{"compound": "BaZnP", "space_group": "C2/m", "method": "GGA-PBEsol", "density of states within about 0.2 eV of the Fermi level [states/eV per atom]": 0.209}
{"compound": "FePt2Ni", "space_group": "P4mm", "system": "substitutional aluminum impurity at the iron site, 1 in 8", "method": "r²SCAN", "substitution energy [eV]": -1.42}
{"compound": "In6Te2SeS12", "space_group": "I4/m", "method": "LMBJ", "mean electron effective mass [m_e]": 0.42}
{"compound": "VMn5Ga4", "space_group": "P4/mmm", "system": "(110) surface, 4.0 Å film", "method": "r²SCAN", "remark": "doubtful", "computed band gap [eV]": 0.00}
{"compound": "ScInGaN3", "space_group": "P3m1", "system": "substitutional cadmium impurity at the scandium site (site 2 of 2), 1 in 6", "method": "SevenNet-l3i5 (machine-learned potential)", "substitution energy [eV]": 4.74}
{"compound": "WFeCo2", "space_group": "P4/mmm", "system": "substitutional gold impurity at the iron site, 1 in 8", "method": "HSE", "density of states within about 0.4 eV of the Fermi level [states/eV per atom]": 0.394}
{"compound": "Sn2GeSi", "space_group": "P21/m", "method": "r²SCAN", "remark": "doubtful: the gap is so narrow that the bands may be inverted", "mean electron effective mass [m_e]": 0.08}
{"compound": "TaVWSi6", "space_group": "Fmm2", "system": "(100) surface, 9.1 Å film", "method": "GGA-PBEsol", "surface energy [J/m2]": 2.37}
{"compound": "Hf5PtZn4", "space_group": "P4/mmm", "method": "PET-OMat-S (machine-learned potential)", "formation energy [eV/atom]": -0.36}
{"compound": "K2SBr5Cl", "space_group": "I4mm", "method": "GGA-PBEsol", "remark": "doubtful: the cell and its end members may not have kept one structure", "energy of mixing from K2SCl6 and K2SBr6 in the Fm-3m structure [meV/atom]": 3.351}
{"compound": "Ca3Pd", "space_group": "Pnma", "method": "GGA-PBEsol", "computed band gap [eV]": 0.00}
{"compound": "LaIrZn", "system": "(11-20) thin film, about 11 Å thick, with Pt for the outermost Ir", "method": "N12", "density of states within about 0.2 eV of the Fermi level [states/eV per atom]": 0.689}